First-principles data

Crystal  Symmetry  System  Method  Result
Ag4GeSb3Te8  R-3m  Se substituting for Te (next to 3 Ag and 3 Sb), 6.25% Se  HSE06  electronic density of states near the Fermi level (within about 0.4 eV) 0.219 states/eV per atom
Ga$_5$NAs$_4$(100)  #44  thickness t = 5.8 Å  r²SCAN  computed bandgap energy 0.77 eV
RuK$_2$Br$_6$(110)  #12  thickness t = 11.7 Å  vdW-DF  magnetic moment per atom 0.22 Bohr magnetons per atom
AlSiCN(11$\bar{2}$0)  #156  thickness t = 7.7 Å  HSEsol  computed bandgap energy 2.85 eV
RuNb$_4$(100)  #12  thickness t = 12.9 Å  HSE06  electronic density of states near the Fermi level (within about 0.2 eV) 0.725 states/eV per atom
silver tetrachloroaurate  -  atomically thin sheet  r²SCAN  EA 5.90 eV
Pt$_2$Mg$_5$Ba(010)  #71  thickness t = 8.2 Å  r2SCAN+SOC  computed bandgap energy 0.00 eV
Pd$_6$BaSi$_4$  #187  neutral silicon-on-palladium antisite (11-fold site), 33 atoms/cell  optB88-vdW  electronic density of states near the Fermi level (within about 0.4 eV) 0.416 states/eV per atom
ordered CdS$_{0.6}$Se$_{0.4}$(010)  #44  thickness t = 10.5 Å  PBEsol+D3(BJ)  E$_{vac}$ − E$_{VBM}$ 5.81 eV
pyrite-type GeN$_2$  -  nickel-for-nitrogen substitution, 1 out of 16  WC  net spin magnetisation per cell 1 μ_B; largest local magnetic moment (spin contribution) 0.377 μ_B
Fe5Al8  I-43m  Pd substituting for Al (12-fold site), 1 in 16  PBEsol  substitution energy E$_{sub}$ -0.34 eV
Ni$_3$Pt$_{13}$  #38  neutral platinum vacancy (site 6 of 7), 32 atoms/cell  PBEsol  electronic density of states near the Fermi level (within about 0.4 eV) 1.507 states/eV per atom; spin polarization ratio near the Fermi energy -20.92 %; net spin magnetisation per cell 10.22 μ_B; largest local magnetic moment (spin contribution) 0.878 μ_B
NbCs$_2$SeCl$_5$  #107  -  HSE06  computed bandgap energy 2.75 eV
Ga$_3$CdZn$_2$V  #12  -  r2SCAN+SOC  formation enthalpy -0.05 eV atom⁻¹
BiSrLi  #62  barium-for-strontium substitution, 1 out of 8  optB86b-vdW  computed maximum gap around the Fermi energy 0.593 eV; computed energy gap between occupied and unoccupied states 0.593 eV
Pd$_4$CaP$_2$(001)  #136  thickness t = 9.2 Å  PBEsol  surface energy γ 1.43 J/m^2